{"formula": "Fe2AlGe", "sg": "Fm-3m", "case": "Si substituting for Ge, 1 in 8", "xc": "r2SCAN meta-GGA", "D(E) averaged from about 0.4 eV below to about 0.4 eV above EF [states/eV per atom]": 0.755, "spin polarization near EF [%]": -27.47, "maximum local spin moment [Bohr magnetons]": 0.203}
{"formula": "Ru2Co", "sg": "P-3m1", "xc": "HSE12s", "D(E) averaged from about 0.4 eV below to about 0.4 eV above EF [states/eV per atom]": 0.573, "spin polarization near EF [%]": -13.17, "maximum local spin moment [Bohr magnetons]": 2.508}
{"formula": "CrRh2Ni5", "sg": "#55", "case": "neutral chromium on the nickel site (site 2 of 3), 32-atom cell", "xc": "r2SCAN+rVV10", "D(E) averaged from about 0.4 eV below to about 0.4 eV above EF [states/eV per atom]": 1.326}
{"formula": "Hf6Zr2N", "sg": "Fm-3m", "case": "neutral Hf vacancy, 36-atom cell", "xc": "r2SCAN meta-GGA", "D(E) averaged from about 0.4 eV below to about 0.4 eV above EF [states/eV per atom]": 0.985}
{"formula": "AuBi2Sb", "sg": "#166", "case": "neutral missing bismuth atom, 28-atom cell", "xc": "r2SCAN+SOC", "D(E) averaged from about 0.4 eV below to about 0.4 eV above EF [states/eV per atom]": 0.477}
{"formula": "D1a WNi4", "xc": "HISS+SOC", "D(E) averaged from about 0.4 eV below to about 0.4 eV above EF [states/eV per atom]": 0.470}
{"formula": "VNi2Si3", "sg": "#160", "xc": "GAM", "D(E) averaged from about 0.4 eV below to about 0.4 eV above EF [states/eV per atom]": 0.559}
{"formula": "La2Pt3NiSi4", "sg": "#115", "xc": "r2SCAN meta-GGA", "D(E) averaged from about 0.4 eV below to about 0.4 eV above EF [states/eV per atom]": 0.509}
{"formula": "HfZrGe2", "sg": "#26", "xc": "DFT (PBEsol)", "D(E) averaged from about 0.4 eV below to about 0.4 eV above EF [states/eV per atom]": 0.296}
{"formula": "V3Pd2", "sg": "#139", "case": "neutral missing palladium atom, 25-atom cell", "xc": "r2SCAN meta-GGA", "D(E) averaged from about 0.4 eV below to about 0.4 eV above EF [states/eV per atom]": 0.898}
{"formula": "ZrTi2PdO", "sg": "#140", "case": "nitrogen substituting for oxygen, 1 in 6", "xc": "HSE06 hybrid DFT", "D(E) averaged from about 0.4 eV below to about 0.4 eV above EF [states/eV per atom]": 0.554}
{"formula": "Ba2SrAg6", "sg": "#162", "xc": "r2SCAN+D3(BJ)-ATM+SOC", "D(E) averaged from about 0.4 eV below to about 0.4 eV above EF [states/eV per atom]": 0.392}
{"formula": "Ru2PtNiAl4", "sg": "R-3m", "xc": "HSE06 hybrid DFT", "D(E) averaged from about 0.4 eV below to about 0.4 eV above EF [states/eV per atom]": 0.262}
{"formula": "Hf6PtAl2", "sg": "#189", "case": "neutral hydrogen interstitial, 27-atom cell", "xc": "HSE12", "D(E) averaged from about 0.4 eV below to about 0.4 eV above EF [states/eV per atom]": 0.470}
{"formula": "Ca3Pt7Zn2", "sg": "#12", "case": "cadmium substituting for zinc, 1 in 6", "xc": "HSE06 hybrid DFT", "D(E) averaged from about 0.4 eV below to about 0.4 eV above EF [states/eV per atom]": 0.387}
{"formula": "SrLaAg2Ge2", "sg": "P-3m1", "case": "neutral Sr vacancy, 24-atom cell", "xc": "BLYP", "D(E) averaged from about 0.4 eV below to about 0.4 eV above EF [states/eV per atom]": 0.735}
{"formula": "Hf2Pt2Se3Te5", "sg": "#8", "xc": "DFT-LDA", "D(E) averaged from about 0.4 eV below to about 0.4 eV above EF [states/eV per atom]": 0.250}
{"formula": "Ru2CoAl3", "sg": "#129", "case": "neutral aluminum on the ruthenium site (site 2 of 2), 24-atom cell", "xc": "r2SCAN+rVV10", "D(E) averaged from about 0.4 eV below to about 0.4 eV above EF [states/eV per atom]": 0.303}
{"formula": "γ′-TaCo3", "xc": "MS1", "D(E) averaged from about 0.4 eV below to about 0.4 eV above EF [states/eV per atom]": 0.612}
{"formula": "Ta2NbB6", "sg": "#162", "case": "lead substituting for tantalum, 1 in 6", "xc": "HSE06 hybrid DFT", "D(E) averaged from about 0.4 eV below to about 0.4 eV above EF [states/eV per atom]": 0.282}
{"formula": "RuNi3Al4", "sg": "#65", "case": "copper substituting for ruthenium, 1 in 4", "xc": "HSE03", "D(E) averaged from about 0.4 eV below to about 0.4 eV above EF [states/eV per atom]": 0.333}
{"formula": "Ba2Pt5Ga4", "sg": "#69", "xc": "rev-vdW-DF2", "D(E) averaged from about 0.4 eV below to about 0.4 eV above EF [states/eV per atom]": 0.398}
{"formula": "AlB2-type TiB2", "case": "platinum substituting for titanium, 1 in 8", "xc": "WC", "D(E) averaged from about 0.4 eV below to about 0.4 eV above EF [states/eV per atom]": 0.206}
{"formula": "NbMn4P2", "sg": "P42/mnm", "case": "(001) surface, 7.2 Å film", "xc": "r2SCAN meta-GGA", "D(E) averaged from about 0.4 eV below to about 0.4 eV above EF [states/eV per atom]": 1.028}
{"formula": "Ti4CoPt3Si4", "sg": "Pm", "case": "Ag substituting for Pt (site 2 of 3), 1 in 6", "xc": "optB88-vdW", "D(E) averaged from about 0.4 eV below to about 0.4 eV above EF [states/eV per atom]": 0.574}
{"formula": "Nb4ZnSnC2", "sg": "#187", "case": "copper substituting for zinc, 1 in 4", "xc": "r2SCAN+D3(BJ)-ATM+SOC", "D(E) averaged from about 0.4 eV below to about 0.4 eV above EF [states/eV per atom]": 0.482}
{"formula": "Ti6CN2O3", "sg": "#12", "xc": "r2SCAN meta-GGA", "D(E) averaged from about 0.4 eV below to about 0.4 eV above EF [states/eV per atom]": 0.403}
{"formula": "Al", "sg": "#139", "case": "substitutional beryllium atom, 1 in 36", "xc": "LAK", "D(E) averaged from about 0.4 eV below to about 0.4 eV above EF [states/eV per atom]": 0.320}
{"formula": "Hf3AlN", "sg": "Cmcm", "xc": "TASK", "D(E) averaged from about 0.4 eV below to about 0.4 eV above EF [states/eV per atom]": 0.417}
{"formula": "Pt3NiCu4", "sg": "#38", "case": "neutral missing copper atom (next to 7 Cu, 1 Ni and 4 Pt), 32-atom cell", "xc": "r2SCAN meta-GGA", "D(E) averaged from about 0.4 eV below to about 0.4 eV above EF [states/eV per atom]": 0.800, "spin polarization near EF [%]": -32.15, "total magnetization of the cell [Bohr magnetons]": 3.757, "maximum local spin moment [Bohr magnetons]": 0.766}
{"formula": "Mn2Al", "sg": "#139", "case": "magnesium substituting for manganese, 1 in 18", "xc": "DFT-LDA", "remark": "doubtful: the average over energy may be far from the value at the Fermi level itself, and can even change the other way", "D(E) averaged from about 0.4 eV below to about 0.4 eV above EF [states/eV per atom]": 0.907}
{"formula": "Ti4Si2CdSb5", "sg": "#8", "case": "far pair", "xc": "DFT-LDA", "D(E) averaged from about 0.4 eV below to about 0.4 eV above EF [states/eV per atom]": 0.595}